DFT results

Sr5CaO6 (C2/m) was studied in DFT (r2SCAN), where its ∂Eg/∂p equals -4.2 meV/GPa, its computed V(dE_g/dV) equals 0.40 eV, its computed rate of change of the minimum vertical gap with the natural logarithm of volume equals 1.11 eV and its hydrostatic bulk modulus equals 96.4 GPa.
Within r²SCAN+rVV10, C₁₂H₈Ag₂N₈O₆ (#15) is found to have a formation energy of 0.0 eV per atom.
Within DFT (r2SCAN), LaPd₂Al₄ intermetallic (#62) is found to have an average volume per atom of 19 Å³/atom.
Within r²SCAN+U, cesium chromium oxide (CsCr₃O₈) (#62) is found to have a ⟨q_Bader⟩(Cs) of 0.93 e, a ⟨q_Bader⟩(Cr) of 2.14 e and a ⟨q_Bader⟩(O) of -0.92 e.
Within r²SCAN+rVV10, K4Au2IBr (P2/m) is found to have a me* (DOS) of 0.61 m₀, an electron effective density of states (Nc) at 300 K of 1.2e+19 cm⁻³, an energy offset of the second conduction band from the first of 0.12 eV, a hole effective mass mh* of 3.5 m₀, a m*_DOS,h of 4.1 m₀ and a valence band effective density of states Nv at 300 K of 2.1e+20 cm⁻³.
zinc niobium fluoride (ZnNbF₆) (#2) was studied in DFT (r2SCAN), where its ∂Eg/∂p equals -102 meV/GPa, its computed V(dE_g/dV) equals 1.56 eV, its computed rate of change of the minimum vertical gap with the natural logarithm of volume equals 0.50 eV, its logarithmic derivative of the magnetic moment with respect to volume equals 0.03 and its hydrostatic bulk modulus equals 15.3 GPa.
Within r²SCAN+rVV10, francium phosphide (FrP) (#19) is found to have a formation energy of -0.5 eV per atom.
chromium phosphide (Cr₂P₃) (#12) was studied in DFT (r2SCAN), where its net magnetic moment μ equals 0.0 μ_B/atom.
Within r²SCAN shifted to the HSE06 gap + SOC, CsRb2SbCl6 (R3) is found to have a refractive index in the long-wavelength limit of 1.73, an ion-clamped dielectric constant of 3.00, an optical constant n at 589 nm of 1.79, a zero-frequency electronic birefringence Δn(0) of 0.023, a 589 nm birefringence of 0.025 and a constringence of 19.
iridium gallium boride (Ir₂GaB) (#63) was studied in DFT (r2SCAN) (remark: elastically unstable), where its mass per unit volume equals 15.6 g/cm³.
AcRuSiH (#129) was studied in DFT (r2SCAN), where its electric field gradient Vzz at Ac equals -12.9 ×10²¹ V/m², its Ac quadrupolar asymmetry parameter ηQ equals 0.00, its electric field gradient Vzz at Ru equals 8.58 ×10²¹ V/m², its Ru quadrupolar asymmetry parameter ηQ equals 0.00, its absolute value of eQV_zz/h at the ruthenium nucleus equals 95.4 MHz and its frequency of the uppermost Ru NQR line equals 28.6 MHz.
Within r²SCAN+rVV10, lutetium tribromide (#148) is found to have a ⟨q_Bader⟩(Lu) of 2.04 e and a ⟨q_Bader⟩(Br) of -0.68 e.
Sn₃GeBr₈ (#166) was studied in r²SCAN+rVV10, where its conduction-band effective mass equals 0.45 m₀.
gadolinium bismuth oxide (Gd₂Bi₂O₇) (#227) was studied in DFT (r2SCAN), where its unscreened plasma frequency equals 1.41 eV, its root-mean-square Fermi velocity equals 1.45 ×10⁵ m/s, its ρλ equals 38.6 ×10⁻¹⁶ Ω m² and its degree of transport spin polarisation equals -22 %.
Within DFT (r2SCAN), yttrium titanium iridium silicide (Y₂TiIr₄Si₃) (#115) is found to have an interband imaginary permittivity ε″ at 3 eV of 16 and an interband imaginary permittivity ε″ at 5 eV of 10.
Within r²SCAN+rVV10 shifted to the HSE06 gap, Sr5Te4S (I4/mmm) is found to have a refractive index in the long-wavelength limit of 2.29, an ion-clamped dielectric constant of 5.24, an optical constant n at 589 nm of 2.45, a zero-frequency electronic birefringence Δn(0) of 0.004, a 589 nm birefringence of 0.010 and an absorption threshold for vertical transitions at α = 1 μm⁻¹ of 3.08 eV.
FrAg4Cl7 (Immm) was studied in r²SCAN+rVV10, where its g(EF) equals 0.55 per eV per atom.
Within r²SCAN+U+rVV10, cesium iron oxide (Cs₄FeO₃) (#2) is found to have a site-averaged Fe spin moment (incl. induced contributions) of 4 μ_B.
Cr3TeI6Cl (P3m1) was studied in r²SCAN+U+rVV10, where its NN Cr–Cl separation equals 2.55 Å, its NN Cr–Te separation equals 2.72 Å and its NN Cr–I separation equals 2.74 Å.
ScRu₂Al₂ intermetallic (#127) was studied in DFT (r2SCAN), where its ⟨q_Bader⟩(Sc) equals 1.45 e, its ⟨q_Bader⟩(Ru) equals -2.40 e and its ⟨q_Bader⟩(Al) equals 1.67 e.
BiW2O2Cl8 (P-1) was studied in r²SCAN+U+rVV10, where its mean Bader basin volume V_Bader of Bi equals 20.7 Å³, its mean Bader basin volume V_Bader of W equals 11.7 Å³, its mean Bader basin volume V_Bader of O equals 13.9 Å³ and its mean Bader basin volume V_Bader of Cl equals 29.6 Å³.
CaHfO3 (I4/mcm) was studied in DFT (r2SCAN), where its absolute value of eQV_zz/h at the hafnium nucleus equals 384 MHz and its frequency of the uppermost Hf NQR line equals 82.3 MHz.
Zr₆In₂ON (#139) was studied in DFT (r2SCAN), where its unscreened intraband plasma energy equals 2.64 eV, its energy of the lowest-lying plasmon equals 15.59 eV, its solar absorptance αs (opaque) equals 44 %, its visible light transmittance of a 10 nm film equals 19 %, its hyperbolic window width equals 0.00 eV and its average interband contribution to Im(ε) in the 800–2500 nm range equals 34.
cesium lanthanum protactinium selenide (Cs₂La₂PaSe₆) (#12) was studied in r²SCAN+rVV10, where its Pa 5f PDOS per atom integrated over occupied states equals 1.8, its VBM-referenced center of mass of the occupied Pa 5f partial DOS equals -1.01 eV, its Se 4p PDOS per atom integrated over occupied states equals 4.7 and its VBM-referenced center of mass of the occupied Se 4p partial DOS equals -2.87 eV.